Calculated properties

crystal	system	functional	remark	energy of the segregated solute minus that of the solute on a substitutional site in bulk CoSi2 [eV]
chlorine substituting for cobalt at the coincidence interface between Si-terminated CoSi2(111) and N-terminated WC-type TaN(0001)	substituting for Co 1.5 Å from the interface plane, one solute atom per 0.86 nm², matched at 7:12 surface cells, rotated by 10.9°, TaN strained by -2.2% and -2.2%	r2SCAN meta-GGA	not checked against measurements; an idealized interface, with no sites tried inside the TaN; a lower structure may exist; the clean interface may be only metastable	-1.06